Calculated properties

Within r2SCAN, the 10 non-hydroxyl O atoms (those within 4 Å of the defect) at interstitial H (charge -1; as a hydroxyl; nearest metals Ga at 2.4 Å, Zn at 2.5 Å, In at 3.1 Å, Ga at 3.4 Å and Zn at 3.6 Å) in low-density amorphous InGaZnO<sub>4</sub> (5.53 g/cm³) (remark: not checked against measurements; a learned potential made the glass; metals trap two of the electrons, and in HSE06 such forms are almost never as stable as charge +1; includes a lasting rearrangement of the glass; without the cell's charged background, about 0.2 eV higher per unit of positive charge) is found to have a mean initial-state O 1s binding-energy shift (relative to the same atoms without the defect) of 0.07 eV.